DFT results

Compound & Case & Method & Remark & ω_harm [cm^-1] \\
\hline
amorphous SiO2 with 4.1 OH per nm² & loss peak (mostly the C-H stretch of CH bonded to two C and Ru) in the infrared difference spectrum (after less before, reacting groups only, field normal to the surface, 20 cm-1 line width) of the step O-H* + O-Ru(EtCp)* → (O)2Ru* + EtCpH (earlier: Ru(EtCp)(dmpd) binds at O-H and loses dmpd as Hdmpd; dmpd = 2,4-dimethylpentadienyl), 1.5 nm² cell & r²SCAN+rVV10 & such values missed their lab check in r2SCAN+rVV10; one small patch, and a learned potential made the glass; the product may have lower forms & 3218 \\